With r2SCAN meta-GGA, we obtain for a Zn atom (bonded to 5 O; 3.29 Å from the defect) at an O vacancy holding one H (charge -1; as H on metal; the missing O was bonded to 2 Ga and 1 Zn; nearest metals Zn at 1.4 Å, Ga at 1.4 Å, Ga at 2.0 Å, Zn at 3.4 Å and Zn at 3.7 Å) in amorphous InGaZnO4 quenched at 3 K/ps (remark: not checked against measurements; a learned potential made the glass; it may ionize in a larger cell; metals trap two of the electrons, and in HSE06 such forms are almost never as stable as charge +1; without the cell's charged background, about 0.2 eV higher per unit of positive charge; with the core hole its sign may differ) a Zn 1s binding energy shift without final-state effects, relative to the Zn average in the defect-free film of -0.01 eV and an initial-state ΔBE(Zn 1s) vs. the same atom without the defect of -0.05 eV.